| Crystal | Space group | Case | Method | Strain perpendicular to the (0001) plane [%] |
|---|---|---|---|---|
| Mo4S3Se3Te2 | P3m1 | +1.6% biaxial strain in the (0001) plane | PBE+D3(BJ) | -0.611 |
| RuCu<sub>4</sub>Al<sub>10</sub> | #166 | (0001) plane strained biaxially by +2.4% | PBEsol | -1.695 |